[r²SCAN on HSE06 geometries] θ-Al2O3 (C2/m), Hf on Al's site next to Si on Al's site, charge +1, spin 1/2, on the Al site with 4 O at a mean 1.77 Å and the Al site with 6 O at a mean 1.93 Å, about Cs symmetry, nucleus: Al with 4 O at 1.76 to 1.79 Å, 2.99 Å from the atom with the most spin, mean of 2 alike (remark: this charge is never the stable one; the isotropic part lacks core polarization): isotropic ²⁷Al HFCC = 14.5 MHz, ²⁷Al anisotropic hyperfine constant b (A∥ = a + 2b) = 5.56 MHz
[PBEsol on HSE06 geometries] w-AlN, V_N–Zr_Al pair, charge +1, spin 1/2, about Cs symmetry, nucleus: Al with 3 N at 1.86 to 1.90 Å, 3.04 Å from the atom with the most spin, mean of 2 alike (remark: the isotropic part lacks core polarization): isotropic ²⁷Al HFCC = 20.1 MHz, ²⁷Al anisotropic hyperfine constant b (A∥ = a + 2b) = 3.98 MHz
[DD-PBE0 on HSE06 geometries] zircon-type HfSiO4, Ti_Hf–Al_Si pair, charge +2, spin 3/2, about C1 symmetry, nucleus: Al with 4 O at 1.69 to 1.81 Å, part of the defect, 1.81 Å from the atom with the most spin (remark: the isotropic part lacks core polarization): isotropic ²⁷Al HFCC = -14.3 MHz, ²⁷Al anisotropic hyperfine constant b (A∥ = a + 2b) = -0.45 MHz
[HSE06] hexagonal La2O3 (P-3m1), V_O–Al_La pair, charge -1, spin 1/2, on the O site with 4 La at a mean 2.39 Å, about Cs symmetry, nucleus: Al with 3 O at 1.84 to 1.86 Å, part of the defect, 3.93 Å from the atom with the most spin (remark: the isotropic part lacks core polarization): isotropic ²⁷Al HFCC = 4.64 MHz, ²⁷Al anisotropic hyperfine constant b (A∥ = a + 2b) = 0.75 MHz
[r²SCAN on HSE06 geometries] h-BN (P6_3/mmc), Si_B–Al_B pair, at the measured lattice, charge 0, spin 1/2, about C1 symmetry, nucleus: Al with 4 N at 1.75 to 2.07 Å, part of the defect, 2.78 Å from the atom with the most spin (remark: the isotropic part lacks core polarization): isotropic ²⁷Al HFCC = -3.60 MHz, ²⁷Al anisotropic hyperfine constant b (A∥ = a + 2b) = 0.66 MHz
[DD-PBE0 on HSE06 geometries] HfZrO4 (Pc), Al on Zr's site next to Y on Hf's site, polar orthorhombic phase, Hf and Zr in alternate (001) planes, charge -1, spin 1/2, about C1 symmetry, nucleus: Al with 6 O at 1.92 to 2.01 Å, part of the defect, 1.92 Å from the atom with the most spin (remark: this charge is never the stable one; the isotropic part lacks core polarization): isotropic ²⁷Al HFCC = -25.9 MHz, ²⁷Al anisotropic hyperfine constant b (A∥ = a + 2b) = 1.07 MHz
[DD-PBE0 on HSE06 geometries] MgO (Fm-3m), Al on Mg's site next to Ti on Mg's site, charge +1, spin 1, about C2v symmetry, nucleus: Al with 6 O at 1.95 to 1.97 Å, part of the defect, 3.0 Å from the atom with the most spin (remark: the isotropic part lacks core polarization): isotropic ²⁷Al HFCC = 9.56 MHz, ²⁷Al anisotropic hyperfine constant b (A∥ = a + 2b) = 0.65 MHz
[r²SCAN on HSE06 geometries] monoclinic ZrO2 (P2_1/c), C_O–Al_Zr pair, charge 0, spin 1/2, on the O site with 3 Zr at a mean 2.09 Å, about C1 symmetry, nucleus: Al with 3 O at 1.78 to 1.89 Å and 1 C at 1.95 Å, part of the defect, 1.95 Å from the atom with the most spin (remark: this charge is never the stable one; the isotropic part lacks core polarization): isotropic ²⁷Al HFCC = -37.6 MHz, ²⁷Al anisotropic hyperfine constant b (A∥ = a + 2b) = 1.82 MHz